MACE-MPA-0 (machine-learned potential) gives Li₂ZnSi₃(11-20) in P3m1, trigonal (d_slab = 8.1 Å) a surface formation energy of 0.66 J m-2.

PBE gives the (001) surface of SrTe2 in Pa-3 (7.9 Å film) a surface formation energy of 0.21 J m-2.

PBEsol gives the (0001) surface of Mo2As2O in R-3m (12.6 Å film) a surface formation energy of 0.75 J m-2.

PET-OMat-S (machine-learned potential) predicts that δ-NbNi₃(100) (d_slab = 8.4 Å) has a surface formation energy of 2.21 J m-2.

PBEsol gives ε-Mn(0001) (d_slab = 4.0 Å) (remark: doubtful) a surface formation energy of 3.01 J m-2.

MACE-MPA-0 (machine-learned potential) predicts that Zr₃MoN₄(11-20) in P-6m2, hexagonal (d_slab = 6.2 Å) has a surface formation energy of 1.80 J m-2.

PBEsol predicts that Ta₂O₅(010) in Pmmn, orthorhombic (d_slab = 6.6 Å) (remark: doubtful: it includes the strain energy of another functional's geometry) has a surface formation energy of 0.88 J m-2.

optB88-vdW predicts that InAlAsSb(11-20) in R3m, rhombohedral (d_slab = 6.5 Å) (remark: doubtful: it includes the strain energy of another functional's geometry) has a surface formation energy of 0.53 J m-2.

PET-OMat-S (machine-learned potential) gives TiMo(100) in Cmmm, orthorhombic (d_slab = 4.8 Å) a surface formation energy of 2.26 J m-2.

PBE predicts that the (110) surface of HfZrN2 in P4/mmm (4.6 Å film) has a surface formation energy of 1.45 J m-2.

PBE predicts that WCu(010) in Cmme, orthorhombic (d_slab = 8.2 Å) (remark: doubtful: it includes the strain energy of another functional's geometry) has a surface formation energy of 2.28 J m-2.

PBE gives Hf₃Sb₂S₃(10-10) in P-62m, hexagonal (d_slab = 18.8 Å) (remark: doubtful: it includes the strain energy of another functional's geometry) a surface formation energy of 1.04 J m-2.

WC gives BaCu₂PAs(100) in I4mm, tetragonal (d_slab = 8.2 Å) (remark: doubtful: it includes the strain energy of another functional's geometry) a surface formation energy of 0.71 J m-2.

PBEsol gives MoSi2-type Ti₂Zn(001) in I4/mmm, tetragonal (d_slab = 21.4 Å) a surface formation energy of 2.52 J m-2.

PBE predicts that kesterite Ag₂ZnSiSe₄(100) (d_slab = 9.0 Å) has a surface formation energy of 0.36 J m-2.

r2SCAN predicts that the (11-20) surface of CaMgGe2Si2 in R3m (3.8 Å film) (remark: doubtful: it includes the strain energy of another functional's geometry) has a surface formation energy of 0.77 J m-2.

PBEsol predicts that HfZr₅Au₂Ag(100) in Fmm2, orthorhombic (d_slab = 4.6 Å) has a surface formation energy of 1.80 J m-2.

PBEsol predicts that ordered RhSi₀.₅Ge₀.₅(010) in Pmc2₁, orthorhombic (d_slab = 19.3 Å) has a surface formation energy of 2.41 J m-2.

LDA predicts that the (0001) surface of hcp Au in P63/mmc (21.9 Å film) (remark: doubtful: it includes the strain energy of another functional's geometry) has a surface formation energy of 1.13 J m-2. When Au (Fm-3m) is measured, the mean surface energy is 1.35 J/m².

PBEsol predicts that hexagonal Na₃Bi(0001) in P6₃/mmc, hexagonal (d_slab = 4.8 Å) has a surface formation energy of 0.28 J m-2.

PBE gives AuCuSn₈(010) in C222, orthorhombic (d_slab = 5.9 Å) a surface formation energy of 0.27 J m-2.

PET-OMAD-S (machine-learned potential) gives MoSiC₂(11-20) in P6₃mc, hexagonal (d_slab = 7.8 Å) a surface formation energy of 1.97 J m-2.

SevenNet-0 (machine-learned potential) predicts that AlN(10-10) (d_slab = 10.8 Å) has a surface formation energy of 2.08 J m-2.

PET-OMat-S (machine-learned potential) predicts that CoAgSn₂(100) in Pmn2₁, orthorhombic (d_slab = 5.8 Å) has a surface formation energy of 0.70 J m-2.